Simulation summary

Compound & Symmetry & Case & Theory & Result \\
\hline
ordered Mg0.4Zn0.6O & R3m, no. 160 & Al substitutional on Zn (Al_Zn) (site 2 of 3), 1 out of 9 & DFT-PBE & lattice constant a 3.269 Å; lattice constant c 39.85 Å; mean distance from the doped site to its 4 nearest neighbours 1.818 Å; change in volume per atom -0.158 % \\
Ni (nickel) & - & substitutional Pd impurity (Pd_Ni), 1 out of 27 & DFT-PBEsol & lattice constant a 3.483 Å; mean distance from the doped site to its 12 nearest neighbours 2.501 Å; change in volume per atom 1.681 % \\
Ti3SeS2 & P-6m2 & V substituting for Ti (next to 3 S and 3 Se), 16.7% V & DFT-PBE & lattice constant a 3.305 Å; lattice constant c 9.762 Å; mean distance from the doped site to its 6 nearest neighbours 2.478 Å; change in volume per atom -1.655 % \\
FeNiO4Zn & Imma, no. 74 & - & DFT-PBE & lattice constant a 5.804 Å; lattice constant b 5.826 Å; lattice constant c 8.361 Å \\
L12 FePd3 & Pm-3m, no. 221 & Co substitutional on Fe (Co_Fe), 1 out of 8 & DFT-PBE & lattice constant a 3.885 Å; mean distance from the doped site to its 12 nearest neighbours 2.749 Å; change in volume per atom -0.200 % \\
ordered AlP0.6As0.4 & R3m, no. 160 & Ge substitutional on As (Ge_As) (site 1 of 2), 1 out of 8 & DFT-PBEsol & lattice constant a 3.919 Å; lattice constant c 48.41 Å; mean distance from the doped site to its 4 nearest neighbours 2.456 Å; change in volume per atom 0.187 % \\
CdHgTe2 & P3m1 & - & DFT-r2SCAN & lattice constant a 4.639 Å; lattice constant c 7.609 Å \\
ordered PbSnS1.5Se0.5 & R3m, no. 160 & P substitutional on S (P_S) (next to 6 Sn), 1 out of 12 & DFT-r2SCAN & lattice constant a 4.181 Å; lattice constant c 41.27 Å; mean distance from the doped site to its 6 nearest neighbours 2.840 Å; change in volume per atom -1.826 % \\